{"formula": "3R-molybdenum(IV) selenide", "sg": "R3m, no. 160", "case": "+1.2% biaxial strain in the (0001) plane", "xc": "PBEsol on HSE06 bands + spin-orbit coupling", "remark": "doubtful: the differences between the cells may be largely numerical noise or rounding", "μh (300 K, perpendicular to the strained plane) [cm² V⁻¹ s⁻¹]": 104.2}